First-principles data

RPBE on r2SCAN geometries gives one impact of a neutral 75 eV Ar atom on clean (100) surface of silicon with buckled dimers in a p(2×2) arrangement (snapshot at peak force on a projectile launched straight down at a 0 K slab, toward a spot 0.1 Å from the highest Si atom, on a line 0.10 Å from a top Si and 1.82 Å from another Si 1.4 Å below the top) (remark: not checked against measurements; one trajectory, not a mean) a potential energy relative to the slab at rest and the projectile at infinity of 30.29 eV.
r2SCAN+rVV10 on r2SCAN geometries gives one impact of a neutral 35 eV Ar atom on Si<sub>3</sub>N<sub>4</sub> (amorphous, rearranged, with NH<sub>2</sub> and NH) (incident along the normal, aimed at a point 0.1 Å from the middle of the widest gap between the top atoms, on a line that passes 1.87 Å from H 2.1 Å below the top and 0.54 Å from N 3.1 Å below the top, slab at 0 K, at the moment of the greatest force on the projectile) (remark: not checked against measurements; one trajectory, not a mean; a learned potential made the glass) a potential energy relative to the slab at rest and the projectile at infinity of 12.05 eV.
r2SCAN+rVV10 on r2SCAN geometries gives one impact of a neutral 50 eV Ar atom on pristine Cu(111) (incident along the normal, on a line that passes 0.71 Å from Cu at the top and 1.90 Å from Cu at the top, slab at 0 K, at the moment of the greatest force on the projectile) (remark: not checked against measurements; one trajectory, not a mean) a potential energy relative to the slab at rest and the projectile at infinity of 23.65 eV.
RPBE on r2SCAN geometries gives one impact of a neutral 4 eV Xe atom on bare Pt(111) (incident at 45° from the normal, on a line that passes 0.70 Å from Pt at the top and 1.57 Å from Pt at the top, slab at 0 K, at the moment of the greatest force on the projectile) (remark: not checked against measurements; one trajectory, not a mean) a potential energy relative to the slab at rest and the projectile at infinity of 2.67 eV.
RPBE on r2SCAN geometries predicts that one impact of a neutral 50 eV Ar atom on bare monoclinic HfO2(-111) (incident along the normal, aimed at a point 0.1 Å from the middle of the widest gap between the top atoms, on a line that passes 0.30 Å from O 2.0 Å below the top and 1.78 Å from Hf 1.5 Å below the top, slab at 0 K, at the moment of the greatest force on the projectile) (remark: not checked against measurements; one trajectory, not a mean) has a potential energy relative to the slab at rest and the projectile at infinity of 22.88 eV.
RPBE on r2SCAN geometries predicts that one impact of a neutral 5 eV F atom on pristine Mo(110) (snapshot at peak force on a projectile launched straight down at a 0 K slab, toward a spot 0.1 Å from the highest Mo atom, on a line 0.10 Å from a top Mo and 1.47 Å from another Mo 2.1 Å below the top) (remark: not checked against measurements; one trajectory, not a mean) has a potential energy relative to the slab at rest and the projectile at infinity of 4.61 eV.
PBEsol on r2SCAN geometries predicts that one impact of a neutral 14 eV Ar atom on (0001) face of graphite (incident angle 60° (0° = normal), undeflected path 1.38 Å from one C and 1.31 Å from a second, both in the topmost layer, sample at 0 K, frame with the highest force on the projectile) (remark: not checked against measurements; one trajectory, not a mean) has a potential energy relative to the slab at rest and the projectile at infinity of 2.42 eV.
r2SCAN meta-GGA gives one impact of a neutral 8 eV He atom on pristine W(100) (incident along the normal, on a line that passes 1.08 Å from W at the top and 1.44 Å from W 1.5 Å below the top, slab at 0 K, at the moment of the greatest force on the projectile) (remark: not checked against measurements; one trajectory, not a mean) a potential energy relative to the slab at rest and the projectile at infinity of 4.53 eV.
RPBE on r2SCAN geometries predicts that one impact of a neutral 5 eV H atom on amorphous SiO2 with 1.4 free OH per nm² (incident along the normal, aimed at a point 0.1 Å from the highest Si atom, on a line that passes 1.28 Å from O at the top and 1.96 Å from H 0.1 Å above the top, slab at 0 K, at the moment of the greatest force on the projectile) (remark: not checked against measurements; one trajectory, not a mean; a learned potential made the glass) has a potential energy relative to the slab at rest and the projectile at infinity of 4.56 eV.
PBEsol on r2SCAN geometries gives one impact of a neutral 25 eV He atom on MoS<sub>2</sub> in the monolayer limit (incident along the normal, on a line that passes 1.44 Å from S at the top and 1.89 Å from S at the top, slab at 0 K, at the moment of the greatest force on the projectile) (remark: not checked against measurements; one trajectory, not a mean) a potential energy relative to the slab at rest and the projectile at infinity of 4.59 eV.